Computed values

Within r²SCAN, the (11-20) surface of ScAl3N4 [P3m1] (4.8 Å film) is found to have a surface energy of 2.05 J/m2.
Within PBE, the (110) surface of WCrN2 [I4mm] (5.9 Å film) (remark: doubtful) is found to have a surface energy of 1.46 J/m2.
Within r²SCAN, the alpha-Zr (0001) surface (10.2-Å-thick slab) (remark: doubtful: it includes the strain energy of another functional's geometry) is found to have a surface energy of 1.81 J/m2. Experiment gives Zr (α (hcp), P63/mmc) a mean surface energy of 1.9 J/m².
the TaW (100) surface [Cmmm, no. 65] (9.7-Å-thick slab) was studied in SevenNet-0 (machine-learned potential), where its surface energy equals 3.20 J/m2.
the ClINaRb (110) surface [P4mm, no. 99] (9.7-Å-thick slab) was studied in SCAN (remark: doubtful: it includes the strain energy of another functional's geometry), where its surface energy equals 0.13 J/m2.
The (111) surface of L12 ScIn3 [Pm-3m] (7.7 Å film) was studied in PBEsol, where its surface energy equals 0.79 J/m2.
Within PBE, the (110) surface of Ti [Fm-3m] (11.5 Å film) (remark: doubtful: it includes the strain energy of another functional's geometry) is found to have a surface energy of 1.86 J/m2. Experimentally, Ti (phase not stated) has a mean surface energy of 1.69 J/m² (at the melting point).
The (010) surface of Ge3Si2C [Cm] (3.6 Å film) was studied in PBEsol, where its surface energy equals 0.88 J/m2.
the GeMgN2 (11-20) surface [P3m1, no. 156] (9.6-Å-thick slab) was studied in LDA (remark: doubtful: it includes the strain energy of another functional's geometry), where its surface energy equals 1.33 J/m2.
Within PBE, the O4ScTa (010) surface [C2/c, no. 15] (16.2-Å-thick slab) is found to have a surface energy of 0.93 J/m2.
Within vdW-DF-cx, the As3Ga2In (11-20) surface [P3m1, no. 156] (6.3-Å-thick slab) (remark: doubtful: it includes the strain energy of another functional's geometry) is found to have a surface energy of 0.70 J/m2.
the orthorhombic LaO4Ta (010) surface (7.5-Å-thick slab) was studied in PET-OMAD-S (machine-learned potential), where its surface energy equals 0.45 J/m2.
Within LDA, the trirutile-type MgO6Ta2 (001) surface (9.2-Å-thick slab) (remark: doubtful: it includes the strain energy of another functional's geometry) is found to have a surface energy of 2.51 J/m2.
the wurtzite HgSe (11-20) surface (8.9-Å-thick slab) was studied in r²SCAN, where its surface energy equals 0.14 J/m2.
Within PBEsol, the C2NbTa (11-20) surface [P-6m2, no. 187] (9.1-Å-thick slab) is found to have a surface energy of 2.79 J/m2.
the CdS2Zn (11-20) surface [R3m, no. 160] (3.9-Å-thick slab) was studied in LDA, where its surface energy equals 0.45 J/m2.
the As2Ga3N (11-20) surface [P3m1, no. 156] (7.5-Å-thick slab) was studied in MS2 (remark: doubtful: it includes the strain energy of another functional's geometry), where its surface energy equals 0.32 J/m2.
Within RPBE, the (001) surface of LiH [Fm-3m] (16.1 Å film) is found to have a surface energy of 0.23 J/m2.
the C3Ge2Si3 (110) surface [Fmm2, no. 42] (4.7-Å-thick slab) was studied in PBEsol, where its surface energy equals 1.37 J/m2.
the CdS4SeZn4 (11-20) surface [R3m, no. 160] (3.9-Å-thick slab) was studied in PET-MAD-S 1.6 (machine-learned potential), where its surface energy equals 0.39 J/m2.
the CdMgS2 (11-20) surface [R3m, no. 160] (4.1-Å-thick slab) was studied in PBEsol, where its surface energy equals 0.45 J/m2.
the Cd3STe2 (100) surface [I-4m2, no. 119] (4.5-Å-thick slab) was studied in PBE, where its surface energy equals 0.18 J/m2.
Within PET-OMat-S (machine-learned potential), the C40 Si2V (0001) surface (8.5-Å-thick slab) is found to have a surface energy of 1.98 J/m2.
The (110) surface of CrZrN2 [P4/mmm] (8.8 Å film) was studied in PW91 (remark: doubtful: it includes the strain energy of another functional's geometry), where its surface energy equals 1.09 J/m2.
Within PBE, the cubic CdTe (110) surface [F-43m, no. 216] (11.3-Å-thick slab) is found to have a surface energy of 0.21 J/m2.
Within SevenNet-l3i5 (machine-learned potential), a (001)-oriented surface of reidite (O4SiZr) (10.6-Å-thick slab) is found to have a surface energy of 0.90 J/m2.
Within PBEsol, the wurtzite CuI (10-10) surface [P63mc, no. 186] (7.3-Å-thick slab) is found to have a surface energy of 0.16 J/m2.
The (100) surface of WP2 [C2/m] (7.4 Å film) was studied in PET-MAD-S 1.6 (machine-learned potential), where its surface energy equals 1.57 J/m2.
Within PBE, the (11-20) surface of hcp Pt [P63/mmc] (4.1 Å film) is found to have a surface energy of 1.84 J/m2. Experimentally, Pt (Fm-3m) has a mean surface energy of 2.28 J/m² (solid at melting point).
Within r²SCAN, the zinc blende CdO (110) surface (7.2-Å-thick slab) is found to have a surface energy of 0.90 J/m2. Experiment gives CdO (Fm-3m) a mean surface energy of 0.5 J/m² (rough surface enthalpy from heat of dissolution of powder, heat of solution calorimetry).
Within LDA, the (110) surface of Pb2SnSe2Te [I4/mmm] (12.2 Å film) is found to have a surface energy of 0.31 J/m2.
the CdMgS5Zn3 (11-20) surface [R3m, no. 160] (3.8-Å-thick slab) was studied in PET-OMat-S (machine-learned potential), where its surface energy equals 0.31 J/m2.